Computed values

cubic Sc2O3 (Ia-3), tantalum in an interstitial position by r2SCAN with HSE06 band edges (remark: a lower state may be missing; spin-orbit coupling matters here, and is left out; less sure for a partly filled d or f shell; an unsure finite-size correction; a charge may not be stable; the host's gap may be too narrow) -> transition level (+4/+3) above E_v 3.19 eV, transition level (+4/+3) below E_c 2.51 eV, triple donor level (+3/+2) above E_v 3.35 eV, triple donor level (+3/+2) below E_c 2.34 eV
the aqueous cleavage of the Si-N bond of SiF3-NHCH3 (a cluster model of SiCN) by water, 3 further explicit waters, in pure water, associative path by DLPNO-CCSD(T)/CBS//B3LYP-D4 plus ωB97M-V/SMD solvation (remark: this method missed its lab check) -> Gibbs free energy of the reactant complex relative to the separated reactants at 25 °C 26.4 kJ mol⁻¹, relative Gibbs energy of intermediate 1 (adduct, 25 °C, separated reactants = 0) 15.6 kJ mol⁻¹, G(INT2, adduct) − G(separated reactants) at 25 °C 28.1 kJ mol⁻¹, ΔG(INT3, adduct) vs. separated reactants at 25 °C -54.0 kJ mol⁻¹, ΔG(TS4) vs. separated reactants (Si–N cleavage, 25 °C) -5.1 kJ mol⁻¹, free energy of the product complex with respect to the isolated reactants at 25 °C -89.9 kJ mol⁻¹
loss of one H atom from adsorbed CH2CH2CO to the Ir(100) surface, leaving CHCH2CO* and H* by rev-vdW-DF2 -> r(C···H) of the scissile bond in the transition structure 1.52 Å, TS imaginary mode frequency with a frozen slab (absolute value) 716 cm⁻¹, Q_ads^TS (Bader, net) -0.26 e, change in forward activation energy on including zero-point energy -0.16 eV
beta-Ga2O3 (C2/m), defect pair of a lithium atom occupying a gallium lattice site and a beryllium atom occupying a gallium lattice site, most favourable atomic arrangement for each defect charge by DFT (r2SCAN) (remark: not checked against measurements) -> double acceptor level (-1/-2) above E_v 0.72 eV, shift per unit pressure of the (-1/-2) defect level measured from the valence band edge, E_T − E_V -18 meV/GPa, pressure coefficient of E_C − ε(-1/-2) 64 meV/GPa
bare monoclinic ZrO2(001), S atom (in C2H5S; bonded to C, and to 2 Zr of the surface) of reacted EtSH (split into C2H5S (on Zr) and H (on O)), coverage 0.93 per nm² by HSE06 ΔSCF on r2SCAN+rVV10 geometries (remark: its lab check passed, but had no case like this; the surface is metastable, as it has a lower form; other products may be lower) -> binding energy E_b of the sulfur 2p3/2 level with respect to the vacuum level of the surface without adsorbates (calibrated to one measured line) 167.16 eV
SiH3SiHSiH3 on (CH3)3CN-precovered (2.4 nm⁻²) Si-terminated tetragonal MoSi2(112), lateral cell area: 1.65 nm² by r2SCAN+rVV10//rev-vdW-DF2 (remark: the same calculation in rev-vdW-DF2 missed its lab check on clean surfaces; the layer rearranges into a higher form than its reference, and a lower one may exist; the clean surface's cell may differ in width) -> weakening of adsorption relative to the clean surface (positive if weaker) 0.52 eV
BAs (F-43m) with 3.12% of the As atoms replaced by O (1.1×10²¹ cm⁻³), periodic impurities in the neutral charge state, lattice vectors from r2SCAN before doping, defect point group C_2v, SOC off by HSE06 on r2SCAN geometries (remark: not checked against measurements; another form is close in energy, and other methods may prefer it; the conduction band edge is ill-defined) -> spin-down (minority) shift on doping of the lowest branch of the split conduction band edge -0.344 eV, minority-spin spectral weight of the lowest CBM sublevel 28 %, change in energy with doping of the next-to-lowest level split from the bottom of the conduction band, for minority spin 0.039 eV, 2nd-lowest E_c sublevel spectral weight (minority spin) 18 %, doping-induced energy shift of the 3rd-lowest sublevel of the split conduction band edge, minority spin 0.360 eV, w_3 of the split conduction band minimum (minority spin) 49 %
Sn adatom on Re(0001) by RPBE (remark: the same calculation in r2SCAN+rVV10 missed its lab check on metal adatoms) -> E_ad, free-atom reference (negative for exothermic adsorption) -3.556 eV
cubic BN (F-43m) with Ge on 1.56% of the N sites (1.3×10²¹ cm⁻³), periodic array of neutral dopants, at the undoped r2SCAN lattice, site symmetry 3m, no spin-orbit coupling by TASK on r2SCAN geometries (remark: not checked against measurements; another form is close in energy, and other methods may prefer it) -> total magnetic moment per dopant 1 μB, magnetisation projected onto the Ge atom 0.31 μB, local magnetic moment on the neighbors of Ge 0.27 μB
Ni2Si (Pnma), P migration by the interstitial mechanism, at rest P takes a site of Si and pushes that atom out, at the highest saddle for diffusion in three dimensions, P next to 5 Ni and 2 Si by DFT (r2SCAN) -> vibrational quantum of P for the lower of two modes orthogonal to the reaction coordinate (rigid host) 53 meV, higher vibrational energy ħω of P perpendicular to the migration path (host atoms fixed) 61 meV
adlayer of RhCp on Rh(100), lateral cell area: 1.16 nm² by rev-vdW-DF2 (remark: not checked against measurements) -> average formation energy per adsorbate with respect to solid Rh, CH4 gas and H2 gas, 0.9 adsorbates/nm² 4.42 eV, average formation energy per adsorbate with respect to solid Rh, CH4 gas and H2 gas, 1.7 adsorbates/nm² 4.46 eV, average formation energy per adsorbate with respect to solid Rh, CH4 gas and H2 gas, 2.6 adsorbates/nm² 4.55 eV, average formation energy per adsorbate with respect to solid Rh, CH4 gas and H2 gas, 3.4 adsorbates/nm² 4.56 eV
amorphous 2:3:1 indium-gallium-zinc oxide, O atom (bonded to 3 In and 1 Ga at 1.90 to 2.25 Å), quenched sample no. 8, free of defects by r2SCAN with semicore states (remark: such values missed their lab check; a learned potential made the glass) -> ¹⁷O QCC (C_Q) 2.54 MHz